Computed values

| Compound | Theory | Adsorption energy E_ads of O at 1/4 monolayer [eV] | Perpendicular stretch frequency ν⊥ of O adatoms at 1/4 ML [cm⁻¹] |
|---|---|---|---|
| oxygen on Ag(111) at +2% strain | BEEF-vdW (VASP) | -0.28 | 325 |